Compound	Space group	Case	Method	Theoretical band gap [eV]
RbScS2	P63/mmc	-	DFT-r2SCAN	2.18
Ba-Cu-Zn-Al compound BaCuZnAl	R3m, No. 160	-	DFT-HSE06	0.00
HfRh3B (hafnium rhodium boride)	Pm-3m, No. 221	-	SCAN	0.00
Au-Cu-Ga compound Au4CuGa	Cmmm, No. 65	-	r2SCAN+rVV10	0.00
Ge3Si4	R-3m	-	OFR2	0.00
HfRhP (hafnium rhodium phosphide)	Pnma, No. 62	-1.5% biaxial strain in the (001) plane	DFT-r2SCAN	0.00
GeFBr	P21/m	on the lattice of SnFBr	rVV10	2.79
Cu4Al2InBS8	C2, No. 5	-1% biaxial strain in the (001) plane	LDA+U	1.89